DFT results

Q: What does r2SCAN+rVV10 give for Fm-3m HfC(100) on P63/mmc Ru(0001)?
A: The separation work is 3.37 J m-2, the minimum atom–atom distance between film and substrate is 2.15 Å and the contact potential Vc is -0.958 eV.

Task: estimate the HSE06+SOC result for the InxGa1−xAs (x = 0.375)/In0.625Al0.25Ga0.125P interface (substrate: In0.25Ga0.75As(001)).
Answer: CBO (second layer − the first layer) 0.601 eV, VBO (first layer − the second layer) 0.630 eV, calculated bandgap of the first layer 0.770 eV and calculated bandgap of the second layer 2.00 eV

Q: What does r2SCAN+rVV10 give for P63/mmc Ta2AlC(0001)/P31c Ge3N4(10-10) (remark: this method failed a lab check: work of separation)?
A: The separation work is 3.61 J m-2.

Task: estimate the r2SCAN+rVV10 result for Fm-3m Au(111)/Fm-3m KI(100).
Answer: minimum atom–atom distance between film and substrate 3.11 Å and interface dipole 1.46 eV

Task: estimate the r2SCAN+rVV10 result for Pm-3m HoTl(110)/Fm-3m HfN(100).
Answer: separation work 2.10 J m-2, minimum atom–atom distance between film and substrate 2.55 Å and contact potential Vc 1.69 eV

Task: estimate the r2SCAN+rVV10 result for Fm-3m NdSe(100)/F-43m SiGe(110).
Answer: minimum atom–atom distance between film and substrate 2.81 Å and interface dipole -2.70 eV

Task: estimate the r²SCAN result for Tb3Zn2Ga [P-3m1].
Answer: bulk modulus K 67 GPa

Q: What does r2SCAN+rVV10 give for Pnma Co2Si(101)/F-43m CuI(111)A, fit 2 (remark: this method failed a lab check: work of separation)?
A: The separation work is 1.49 J m-2.